Simulation summary

diamond cubic Si, Ti(Si), charge -1, spin 1/2, about D2d symmetry, nucleus: Si with 4 Si at 2.33 to 2.36 Å, 3.89 Å from the atom with the most spin, mean of 8 alike by PBEsol on HSE06 geometries (remark: sensitive to the k-mesh) → spin-up minus spin-down electron count in the atom's Voronoi cell 0.007 electrons
4H-SiC, Si(i), 4H polytype, charge +3, spin 1/2, about C3v symmetry, nucleus: Si with 3 C at 1.83 Å and 6 Si at 2.36 to 2.37 Å, part of the defect and with the most spin by PBEsol on HSE06 geometries (remark: this charge is never the stable one) → spin-up minus spin-down electron count in the atom's Voronoi cell 0.301 electrons
monoclinic HfO2 (space group P21/c), Ni on Hf's site, charge 0, spin 1, about C1 symmetry, nucleus: Hf with 7 O at 2.04 to 2.25 Å, 3.82 Å from the atom with the most spin by r2SCAN on HSE06 geometries (remark: the ground state is unsure) → spin-up minus spin-down electron count in the atom's Voronoi cell -0.012 electrons